{"formula": "monoclinic HfO2", "sg": "P21/c", "case": "C on O's site next to La on Hf's site, on the O site with 3 Hf neighbours at a mean 2.08 Å, net spin 1 μB at charge +2 and 2 μB at charge +1, in a metastable form at charge +1", "xc": "r2SCAN", "remark": "it has rearranged away from the named sites; one charge is never the lowest (negative U); a lower electronic state was found; the host also self-traps holes; from an extrapolated curve; such barriers missed their lab check, and real ones can be far lower", "classical hole-capture energy barrier from the crossing of the configuration-coordinate curves, initial charge +1 [eV]": 1.40}
{"formula": "bixbyite In2O3", "sg": "Ia-3", "case": "Se on O's site, net spin 0 μB at charge +6 and 1 μB at charge +5", "xc": "DD-r2SCAN", "remark": "it has rearranged away from the named sites; one charge is never the lowest (negative U); an unsure charge correction; one vibration describes it poorly; from an extrapolated curve; such barriers missed their lab check, and real ones can be far lower", "classical electron capture barrier at charge +6 from the configuration coordinate diagram [eV]": 0.01, "electron capture barrier from Marcus theory (initial charge state +6) [eV]": 0.01}